Simulation summary

## GaNbO4 (C2/m)
DFT-LDA results
remark: doubtful
hole eff. mass (directional harmonic avg.): 2.748 mₑ

## TlAg3Se2 (C2/m), -0.8% equibiaxial strain in (001)
GGA-PBE results
remark: doubtful
hole eff. mass (directional harmonic avg.): 0.299 mₑ

## GeSi2O6 (C222), uniaxial strain ε = +3% along [001]
GGA-PBEsol results
remark: doubtful
hole eff. mass (directional harmonic avg.): 2.490 mₑ

## ZnGeN2 (R-3m), +0.5% equibiaxial strain in (10-10)
GGA-PBEsol results
remark: doubtful
hole eff. mass (directional harmonic avg.): 0.618 mₑ